formula	space group	system	theory	remark	result
Cs2WBr6	No. 225	(111) facet, 12.2 Å thick film	AM05	-	DOS within ~0.2 eV of EF 1.406 states/eV per atom
TiPd7Cu4	No. 164	(10-10) facet, 11.1 Å thick film	r²SCAN	doubtful: the cell's symmetry or starting geometry may have kept it from a lower structure	DOS within ~0.2 eV of EF 0.488 states/eV per atom
ReFeP	No. 62	(010) facet, 7.5 Å thick film	HSE06	-	DOS within ~0.2 eV of EF 0.290 states/eV per atom; degree of spin polarisation around EF 6.45 %; largest local magnetic moment (spin contribution) 2.621 Bohr magnetons
CoAl6Ge2	No. 189	(10-10) facet, 23.0 Å thick film	r²SCAN	-	DOS within ~0.2 eV of EF 0.252 states/eV per atom
ScPd4As2	P42/mnm	(001) surface, 6.0 Å film	r²SCAN	-	DOS within ~0.2 eV of EF 0.588 states/eV per atom
RhPtNiAl3	No. 99	-	PBEsol	-	DOS within ~0.2 eV of EF 0.369 states/eV per atom
Ta5Mo2	No. 12	(001) facet, 7.2 Å thick film	PBEsol	-	DOS within ~0.2 eV of EF 1.110 states/eV per atom
SrRhCoSi2	No. 119	-	HSE06	-	DOS within ~0.2 eV of EF 0.215 states/eV per atom
Ag2Nb3Se6Te	No. 38	(010) facet, 5.1 Å thick film	r²SCAN	-	DOS within ~0.2 eV of EF 0.432 states/eV per atom
Pd2CuAl3	P4/mmm	(101) surface, 8.6 Å film	TM	-	DOS within ~0.2 eV of EF 0.422 states/eV per atom
Ba2Au2Sn	Immm	-	HSE06	-	DOS within ~0.2 eV of EF 0.245 states/eV per atom
SnGe4C	No. 119	-	PBEsol+D3(BJ)	-	DOS within ~0.2 eV of EF 0.217 states/eV per atom
IrPt2Sn4	No. 166	(10-11) facet, 10.9 Å thick film	HSE06	-	DOS within ~0.2 eV of EF 0.374 states/eV per atom
Pt2Pd4In	No. 12	(001) facet, 12.5 Å thick film	WC	-	DOS within ~0.2 eV of EF 0.983 states/eV per atom
Ni4CuAl3	P4/mmm	(110) surface, 4.1 Å film	PBEsol	doubtful	DOS within ~0.2 eV of EF 0.611 states/eV per atom
MgBi2	No. 12	-	vdW-DF3-opt2	-	DOS within ~0.2 eV of EF 0.416 states/eV per atom
SrMgAgAl2	Imm2	(010) surface, 6.8 Å film	HSE12s	-	DOS within ~0.2 eV of EF 0.606 states/eV per atom
TaPt	No. 123	(101) facet, 13.8 Å thick film	HSE06	-	DOS within ~0.2 eV of EF 0.483 states/eV per atom
VCo4Ga3	-	(100)-cut slab, thickness ≈ 8 Å, indexed as {110} in the underlying cubic cell, Cu substituted for the outermost Co	PBEsol	-	DOS within ~0.2 eV of EF 0.722 states/eV per atom; degree of spin polarisation around EF 14.79 %; largest local magnetic moment (spin contribution) 0.559 Bohr magnetons
IrO2	-	(100)-cut slab, thickness of about 9 Å, with substitution of the outermost O by S	optB86b-vdW	-	DOS within ~0.2 eV of EF 0.508 states/eV per atom
Au4In	I4/m	(100) surface, 6.6 Å film	r2SCAN+D3(BJ)	doubtful	DOS within ~0.2 eV of EF 0.236 states/eV per atom
Sr3NiAu	No. 12	(110) facet, 12.0 Å thick film	HSE06	-	DOS within ~0.2 eV of EF 0.635 states/eV per atom
YMn6Ge6	No. 191	(10-11) facet, 7.7 Å thick film	r²SCAN	-	DOS within ~0.2 eV of EF 0.606 states/eV per atom; degree of spin polarisation around EF -12.50 %; largest local magnetic moment (spin contribution) 3.967 Bohr magnetons
Ru4Rh5	No. 139	(110) facet, 11.3 Å thick film	optB88-vdW	-	DOS within ~0.2 eV of EF 1.309 states/eV per atom